DFT results

| formula | symmetry | system | method | remark | result |
|---|---|---|---|---|---|
| interstitial H2 in an amorphous In–Ga–Zn oxide with atomic ratio In:Ga:Zn = 5:1:6 | - | mean over sites next to voids | DD-PBE0 | a learned potential made the glass; not checked against measurements | lowest single-hop barrier (charge 0, from H2 to one H on metal and a hydroxyl) 0.44 eV; lowest single-hop barrier (charge 0, H2 moves to another place) 1.06 eV |
| bare W(110) | - | reaction Hf(NMe2)4 → C8H23HfN4* + H* (by C-H scission; Hf(NMe2)4 = tetrakis(dimethylamido)hafnium) at a full inhibitor layer of trimethoxy(phenyl)silane (bound by SiPh(OMe)3 → SiC9H13O3* + ½ H2; 1.3 per nm²), 1.48 nm² cell | rev-vdW-DF2//r²SCAN+rVV10 | not checked against measurements | transition-state energy (relative to the separated reactants) -0.05 eV; activation barrier (from the adsorbed state) 0.89 eV; shift of the transition-state energy by the inhibitor (inhibited less uninhibited surface, each at its best site) 2.99 eV |
| amorphous gallium zinc oxide with an atomic Ga:Zn ratio of 1:5 | - | O atom (bonded to 1 Ga and 3 Zn; 3.40 Å from the defect) at an O vacancy holding two H (charge +2; as one H on metal and a hydroxyl; the missing O was bonded to 4 Zn; nearest metals Zn at 2.1 Å, Zn at 2.2 Å, Zn at 2.3 Å, Zn at 2.8 Å and Zn at 3.7 Å) | LAK on r²SCAN geometries | such values missed their lab check; a learned potential made the glass | quadrupole coupling C_Q of ¹⁷O -1.44 MHz |
| defect-free freestanding 1H-MoS2 monolayer with one N atom on it | - | - | r²SCAN+rVV10 | r2SCAN+rVV10 missed the one such barrier measured; bonds of the sheet break open; a trap on the path costs more to leave; the atom probably desorbs more easily than it passes | barrier to pass through the sheet from where it lands 1.35 eV |
| H⁺ release on reaction of aqueous [GeCl3(OH)2]⁻ with H2O to form [GeCl3(OH)3]²⁻ | - | - | PBE0-D3(BJ)/SMD//B3LYP-D4 with 12 explicit outer waters | the same calculation in ωB97M-V/SMD missed its lab check; the method's mean absolute error on like measurements is 2.2 log units | pKa at 25 °C 6.9 |
| gas-phase reaction AlH2(nPr) → AlH + C3H8 | - | - | PBE0-D3(BJ) | - | magnitude of the transition state's imaginary frequency 979 cm-1; Al-H distance in the transition state (breaking bond) 1.600 Å; Al-C distance in the transition state (breaking bond) 2.323 Å; C-H distance in the transition state (forming bond) 1.787 Å |
| otherwise H-terminated Si(111) | - | band of the Si-H stretch of SiH bonded to two Cl and Si (one mode per cell) at the reacting site after the step SiH2Cl2(g) → SiHCl2* + H* (at two neighbouring top atoms (bare Si and bare Si)), lateral cell size 1.2 nm² | PBEsol | the product may have lower forms | harmonic wavenumber 2147 cm-1 |
| bare a-InGaZnO4 | - | surface O atom (bonded to 3 Zn, and to Al of the adsorbate; 1.6 Å below the adsorbate-free surface's top heavy atom) beside intact adsorbed AlEt3, coverage 0.86 × 10¹⁴ cm⁻² | HSE06 ΔSCF on r²SCAN+rVV10 geometries | its lab check passed, but had no case like this; one small patch, and a learned potential made the glass; at best metastable, as a reacted form is lower | core-level O 1s binding energy (from the vacuum level of the adsorbate-free surface, calibrated to one measured line) 536.62 eV; core-level O 1s binding-energy shift (relative to the substrate's own line) 0.57 eV |
| a Si dangling bond (backed by three O) near the interface of SiO2 on Si0.75Ge0.25(001) strained to Si | - | 3.6 Å into the amorphous SiO2 from interface 2, total charge 0, reaction: Si-H + HF → Si-F + H2 | HSE06 | one path at one site in one model; not checked against measurements | energy of the initial state relative to the neutral passivated site alone and HF in the gas -0.32 eV; energy of the transition state relative to the neutral passivated site alone and HF in the gas 1.42 eV; reaction energy from separated reactants to separated products -1.29 eV |
| intermediate of the gas-phase ligand exchange MoF6 + Al(N(CH3)2)3 → Mo(N(CH3)2)F5 + Al(N(CH3)2)2F | - | spin singlet, original and newly formed bonds coexisting | ωB97X-D3(BJ) | - | Mo-F distance (bond that the reaction breaks) 2.17 Å; Mo-F Mayer bond order (bond that the reaction breaks) 0.41; Al-N distance (bond that the reaction breaks) 1.99 Å; Al-N Mayer bond order (bond that the reaction breaks) 0.52; Mo-N distance (bond that the reaction forms) 2.17 Å; Mo-N Mayer bond order (bond that the reaction forms) 0.79 |
| Zn-substituted m-phase ZrO2 (P21/c) with a Zn cation fraction of 3.12% and a compensating O-vacancy fraction of 1.56% | - | fully relaxed Zr31ZnO63 supercell, one special quasi-random structure | HSE06 on r²SCAN+rVV10 geometries | not checked against measurements | highest filled level relative to the polar Pca21 phase's (aligned at the anions) -0.06 eV; lowest empty level relative to the polar Pca21 phase's (aligned at the anions) 0.14 eV |
| amorphous SiO2 with a surface OH density of 4.1 nm⁻² | - | N atom (in C6H16NSi; bonded to 2 C and Si; accepting an H bond from O) of the adsorbed product of the step O-H* + SiMe3(NEt2) → O-SiMe2(NEt2)* + CH4, coverage 0.69 × 10¹⁴ cm⁻² | HSE06 ΔSCF on r²SCAN+rVV10 geometries | not checked against measurements; one small patch, and a learned potential made the glass; the surface is metastable, as it has a lower form; the product may have lower forms | core-level N 1s binding-energy shift (relative to N bonded to 2 C and Si in gaseous SiMe3(NEt2)) 0.71 eV |
| Si-doped InAs (F-43m, 5.6×10²⁰ cm⁻³, 3.12% of As sites substituted) | - | neutral dopants in a periodic supercell, lattice constants fixed at the undoped r2SCAN+rVV10 values, without SOC | HSE06 on r²SCAN geometries | not checked against measurements | shift of the valence band edge on doping (aligned at the host's cores) 0.111 eV; spectral weight kept by the valence band edge 96 %; share of the valence band edge on Si 3.9 %; shift of the conduction band edge on doping (aligned at the host's cores) 0.098 eV; spectral weight kept by the conduction band edge 98 %; share of the conduction band edge on Si 1.2 % |
| P substituting for Co at the coincidence interface of Si-terminated CoSi2(111) with two sheets of graphene | - | most stable site, one solute atom per 1.10 nm², matched at 3:7 surface cells, rotated by 10.9°, graphene strained by 0.1% and 0.1% | r²SCAN+rVV10 | an idealized interface, with no sites tried inside the graphene | shortest P-Si distance from the solute 2.38 Å; Bader charge of the P solute -1.36 e; Voronoi volume of the P solute 16.3 Å³ |
| the aqueous half-reaction [RuF3(OH)(H2O)2] + e⁻ ⇌ [RuF3(OH)(H2O)2]⁻ | - | - | LC-ωPBE-D3(BJ)/SMD//B3LYP-D4 with no outer waters and a literature proton hydration energy | the same calculation in ωB97M-V/SMD missed its lab check; the method's mean absolute error on like measurements is 0.44 V | standard reduction potential vs SHE 0.36 V |
| amorphous multicomponent oxide with In, Ga and Zn cations in a mole ratio of 1:3:6 | - | O atom (bonded to 2 Ga and 2 Zn; 2.80 Å from the defect) at an O vacancy holding two H (charge 0; as two H on metals; the missing O was bonded to 1 Ga and 3 Zn; nearest metals Ga at 1.9 Å, Zn at 2.0 Å, Zn at 2.0 Å, Zn at 2.3 Å and Ga at 3.4 Å) | HSE06 on r²SCAN geometries | such values missed their lab check; a learned potential made the glass; the sign means little, as η is near 1 | quadrupole coupling C_Q of ¹⁷O 2.82 MHz |
| 4H-silicon carbide | - | interstitial B atom, overall spin moment 1 μB when the defect charge is +2, 0 μB when it is +1 | r2SCAN | such values missed their lab check | relaxation energy (charge +2, from the geometry of charge +1) 0.60 eV; Huang Rhys factor (charge +2, from the geometry of charge +1) 9.3; effective phonon energy (charge +2, along the +2/+1 configuration coordinate) 60 meV; relaxation energy (charge +1, from the geometry of charge +2) 0.48 eV; Huang Rhys factor (charge +1, from the geometry of charge +2) 6.7; effective phonon energy (charge +1, along the +2/+1 configuration coordinate) 65 meV |
| bare Cu(111) | - | reaction MoCl5 → MoCl4* + Cl* at a full inhibitor layer of acetylacetone (enol) (bound by Hacac → C5H7O2* + ½ H2; 2.7 per nm²), less one molecule per cell,, 1.48 nm² cell | optB88-vdW//r²SCAN+rVV10 | not checked against measurements | reaction energy (from the separated reactants to the adsorbed products) -3.20 eV |
| wurtzite GaN | P63mc | vacancy of Ga next to a vacancy of N, net spin 1 μB at charge +1 and 0 μB at charge 0 | HISS + one-dimensional multiphonon theory with HSE06 coupling | other routes probably dominate; depends on where the coupling is taken; such values missed their lab check badly, and real capture can be far faster | direct multiphonon capture cross-section at 300 K (electron capture at charge +1) 2.7e-23 cm² |
| β-Si3N4 | P63/m | vacancy of Si, charge 0, spin 1, about Cs symmetry, nucleus: Si with 4 N at 1.73 to 1.74 Å, 4.38 Å from the atom with the most spin, mean of 2 alike | r²SCAN on HSE06 geometries | - | net spin on the atom (in its Voronoi cell) 0.002 electrons |
| the aqueous cleavage of the Al-O bond of Al(OH)2(H2O)-OAl(OH)2(H2O) (a cluster model of Al2O3) by H2O2 (keeping its O-O bond) | - | 3 further explicit waters, etchant at 1 mol/L, a path on which the metal first binds the new group | r²SCAN-D4/SMD//B3LYP-D4 | this method missed its lab check; the metal has fewer neighbors than in many solids, so may react far more easily than its film; the metal may hold too few waters; ωB97M-V's barriers on metals are below measured ones; forms with a further bridge, which can be much lower, were left out | Gibbs energy barrier at 25 °C (largest rise from the reactants or any minimum reached first) 48.5 kJ/mol; log10 of the Eyring rate per bond in s⁻¹ (25 °C, 1 mol/L of etchant) 4.3 |
| monoclinic hafnium oxide | - | Na substituting for Hf, charge -2, spin 1/2, about C1 symmetry, nucleus: Na with 7 O at 2.20 to 2.45 Å, part of the defect, 2.36 Å from the atom with the most spin | r²SCAN on HSE06 geometries | this charge is never the stable one; the isotropic part lacks core polarization | isotropic ²³Na hyperfine coupling a 1.84 MHz; axial ²³Na hyperfine coupling b (A∥ = a + 2b) 3.32 MHz |
| gallium and niobium co-doped tetragonal-phase ZrO2 (P42/nmc), at 6.25% and 6.25% of cation sites, respectively | - | fully relaxed Zr28Ga2Nb2O64 supercell, one special quasi-random structure | r²SCAN+rVV10 | - | mean Bader charge of Ga 2.00 e; mean Bader charge of Zr 2.70 e; mean Bader charge of Nb 2.87 e; mean Bader charge of O -1.33 e |
| Pt(111) (clean surface) | - | reaction Ru(tmm)(CO)3 → C7H5O3Ru* + H* (by C-H scission; Ru(tmm)(CO)3 = tricarbonyl(trimethylenemethane)ruthenium) at a full inhibitor layer of acetylacetone (enol) (bound by Hacac → C5H7O2* + ½ H2; 2.4 per nm²), lateral cell area: 1.67 nm² | r²SCAN+rVV10 | - | Bader charge of the reacting Pt atom at the transition state 0.08 e; Bader charge of the reacting C atom at the transition state -0.21 e; Bader charge of the reacting H atom at the transition state 0.09 e |
| the gas-phase protolysis Ni(CH2CHCH2)Cp + CH3OH → Ni(CH3O)Cp + CH3CHCH2 | - | - | PW6B95-D3(BJ)//ωB97X-D3(BJ) | the same calculation in ωB97M-V missed its lab check on activation energies | activation enthalpy at 298 K (from separated reactants, triplet path) 61.6 kJ/mol |
| gas-phase dissociative ionization e⁻ + SiPh(OMe)3 → Si(OMe)3⁺ + Ph + 2 e⁻ | - | - | ωB97M-V//ωB97X-D3(BJ) | not checked against measurements | thermochemical threshold energy at 0 K 10.63 eV |
| MeOH adsorbed on bare C54-TiSi2(001) | - | molecularly adsorbed at 0.64 per nm² | RPBE | the thin slab distorts; the surface is metastable, as it has a lower form | shortest bond from adsorbate O to surface Ti 2.25 Å |
| reaction Al(C2H5)(acac)* → Al(C2H5)* + acac* on Al-terminated θ-CuAl2(001) | - | acac: acetylacetonate | harmonic transition-state theory on RPBE//rev-vdW-DF2 | the surface itself rearranges; DFT didn't follow the whole path | log10 of the backward rate constant in s⁻¹ (300 °C, per site at unit coverages) 7.7 |
| gas-phase DEA channel Ni(PF3) + e⁻ → Ni⁻ + PF3 | - | - | B2GP-PLYP-D3(BJ)//ωB97X-D3(BJ) | not checked against measurements; the double hybrid and the other functionals disagree | thermochemical threshold energy at 0 K 1.45 eV |
| BHF2 adsorbed on Mo(110) | - | - | detailed balance with unit sticking on optB88-vdW//rev-vdW-DF2 | the same calculation in rev-vdW-DF2 missed its lab check on binding energies | log10 of the desorption rate constant in s⁻¹ (200 °C) 5.2; log10 of the desorption rate constant in s⁻¹ (300 °C) 7.2; log10 of the desorption rate constant in s⁻¹ (400 °C) 8.6 |
| OH-terminated amorphous Al2O3 (7.2 OH nm⁻²) | - | reaction [C5H9O2]* + Mo(CO)6 → [C5H9O2]Mo(CO)5* + CO at a full inhibitor layer of pivalic acid (bound by tBuCOOH + OH* → C5H9O2* + H2O; 3.6 per nm²), less one molecule per cell,, lateral cell area: 1.11 nm² | r²SCAN+rVV10 | one patch of a glass that a learned potential made; the slab has a lower form | Bader charge of the reacting O atom at the transition state -1.25 e; Bader charge of the reacting Mo atom at the transition state 1.47 e; Bader charge of the reacting C atom at the transition state 1.17 e |
| AlN(0001) surface with 75% of the surface Al sites terminated by OH and 25% by H2O | - | band of the O-H stretch of hydrogen-bonded OH2 bonded to Al (the highest in wavenumber of 6 such; one mode per cell), lateral cell size 1.0 nm² | r²SCAN+rVV10 | the slab has an unscreened polarization field; noisy force constants | Cartesian force constant between the bond's two atoms (along the bond) 37.7 eV/Å² |